Sr2CaAsCl3 [P4/mmm] by r²SCAN + spin-orbit coupling → valence-band spin splitting 0.00 meV, α (VB spin splitting) 0.00 eV Å, conduction-electron spin splitting 0.00 meV, spin-splitting coefficient αCB 0.00 eV Å